First-principles data

r2SCAN meta-GGA predicts that antiperovskite Co$_{3}$GaN has a states at the Fermi level per eV per atom of its element (Co 3d) of 0.50, a states at the Fermi level per eV per atom of its element (Ga 4s) of 0.034, a states at the Fermi level per eV per atom of its element (Ga 4p) of 0.037 and a states at the Fermi level per eV per atom of its element (N 2p) of 0.067.

r2SCAN meta-GGA gives V3RuRh2 [Cmmm] a states at the Fermi level per eV per atom of its element (V 3d) of 1.09, a states at the Fermi level per eV per atom of its element (Ru 4d) of 0.46 and a states at the Fermi level per eV per atom of its element (Rh 4d) of 0.44.

r2SCAN meta-GGA predicts that Cr$_{2}$MnB$_{2}$ [No. 127] has a states at the Fermi level per eV per atom of its element (Cr 3d) of 0.57, a states at the Fermi level per eV per atom of its element (Mn 3d) of 0.33 and a states at the Fermi level per eV per atom of its element (B 2p) of 0.030.

r2SCAN meta-GGA predicts that La5Rh4Si10 [P4/mbm] has a states at the Fermi level per eV per atom of its element (La 5d) of 0.53, a states at the Fermi level per eV per atom of its element (La 4f) of 0.080, a states at the Fermi level per eV per atom of its element (Rh 4d) of 0.44 and a states at the Fermi level per eV per atom of its element (Si 3p) of 0.34.

r2SCAN meta-GGA predicts that Sr$_{2}$Au$_{4}$Zn$_{3}$Ga [No. 115] has a states at the Fermi level per eV per atom of its element (Sr 4d) of 0.54, a states at the Fermi level per eV per atom of its element (Au 5d) of 0.063, a states at the Fermi level per eV per atom of its element (Zn 3d) of 0.006, a states at the Fermi level per eV per atom of its element (Ga 4s) of 0.036 and a states at the Fermi level per eV per atom of its element (Ga 4p) of 0.72.

r2SCAN meta-GGA gives Mg6ZnGa5 [Cmmm] a states at the Fermi level per eV per atom of its element (Zn 3d) of 0.009, a states at the Fermi level per eV per atom of its element (Ga 4s) of 0.085 and a states at the Fermi level per eV per atom of its element (Ga 4p) of 0.44.

r²SCAN+rVV10 gives Y6Bi2Sb3Te [C2/m] a states at the Fermi level per eV per atom of its element (Y 4d) of 0.31, a states at the Fermi level per eV per atom of its element (Bi 6s) of 0.001, a states at the Fermi level per eV per atom of its element (Bi 6p) of 0.065, a states at the Fermi level per eV per atom of its element (Sb 5s) of 0.001, a states at the Fermi level per eV per atom of its element (Sb 5p) of 0.054 and a states at the Fermi level per eV per atom of its element (Te 5s) of 0.001.

r2SCAN meta-GGA predicts that ScAuZn [No. 187] has a states at the Fermi level per eV per atom of its element (Sc 3d) of 0.81, a states at the Fermi level per eV per atom of its element (Au 5d) of 0.059 and a states at the Fermi level per eV per atom of its element (Zn 3d) of 0.007.

r2SCAN meta-GGA gives ScCuGa$_{5}$ [No. 123] a states at the Fermi level per eV per atom of its element (Sc 3d) of 0.54, a states at the Fermi level per eV per atom of its element (Cu 3d) of 0.14, a states at the Fermi level per eV per atom of its element (Ga 4s) of 0.095 and a states at the Fermi level per eV per atom of its element (Ga 4p) of 0.23.

r2SCAN meta-GGA gives HfPd6Sn [P4/mmm] a states at the Fermi level per eV per atom of its element (Hf 5d) of 0.18, a states at the Fermi level per eV per atom of its element (Pd 4d) of 0.091, a states at the Fermi level per eV per atom of its element (Sn 5s) of 0.027 and a states at the Fermi level per eV per atom of its element (Sn 5p) of 0.35.

r2SCAN meta-GGA predicts that TiTa$_{3}$In$_{2}$C$_{2}$ [No. 156] has a states at the Fermi level per eV per atom of its element (Ti 3d) of 0.64, a states at the Fermi level per eV per atom of its element (Ta 5d) of 0.61, a states at the Fermi level per eV per atom of its element (In 5s) of 0.007, a states at the Fermi level per eV per atom of its element (In 5p) of 0.13 and a states at the Fermi level per eV per atom of its element (C 2p) of 0.056.

r2SCAN meta-GGA gives HfZrTiNi$_{2}$Pd$_{2}$As$_{4}$ [No. 6] a states at the Fermi level per eV per atom of its element (As 4p) of 0.075.